crystal & symmetry & system & theory & remark & result \\
\hline
cubic indium monophosphide (InP) & F-43m & In-site Mg in the core of the 90° In-core Shockley partial, Burgers vector 1/6⟨112⟩, line along ⟨110⟩, glide plane (111), core structure: glide set, with the double-period reconstruction, one defect per 16.7 Å of line & r2SCAN & - & shortest interatomic distance to Mg at the core in charge state +1 2.45 angstrom; Löwdin charge on Mg at the dislocation core in charge state +1 1.42 e; distance r from the core center, most stable site, charge state +1 3.9 angstrom; excess Voronoi volume of its most stable site in the clean dislocation core, for charge state +1 7.6 % \\
a-C:H (36% H) containing one added Mg atom & - & charge 0 e, most stable site in each amorphous cell, cell-averaged & r2SCAN & this method missed its lab check; the glass is a bond-switching model & shortest interatomic distance from Mg 1.93 angstrom \\